Computed values

| compound | system | functional | remark | result |
|---|---|---|---|---|
| gaseous Mo(PhEt)(CO) | name: carbonyl(ethylbenzene)molybdenum | G0W0@ωB97X-D3(BJ)//ωB97X-D3(BJ) | not checked against measurements | EB of occupied level 25 (numbered from the HOMO, degenerate levels grouped) 32.9 eV |
| gaseous CoCp(PH3) | name: (cyclopentadienyl)(phosphine)cobalt | G0W0@ωB97X-D3(BJ)//ωB97X-D3(BJ) | not checked against measurements | EB of occupied level 25 (numbered from the HOMO, degenerate levels grouped) 26.3 eV |
| gaseous Ru(acac)2(CO)2 | name: bis(acetylacetonato)dicarbonylruthenium | G0W0@ωB97X-D3(BJ)//ωB97X-D3(BJ) | not checked against measurements | EB of occupied level 25 (numbered from the HOMO, degenerate levels grouped) 16.0 eV; EB of occupied level 26 (numbered from the HOMO, degenerate levels grouped) 16.5 eV; EB of occupied level 27 (numbered from the HOMO, degenerate levels grouped) 17.3 eV; EB of occupied level 28 (numbered from the HOMO, degenerate levels grouped) 17.7 eV; EB of occupied level 29 (numbered from the HOMO, degenerate levels grouped) 18.8 eV; EB of occupied level 30 (numbered from the HOMO, degenerate levels grouped) 19.2 eV |